* lautite (CuAsS) (Pnma), (100) slab, 22.5 Å slab: r²SCAN ionisation energy 4.37 eV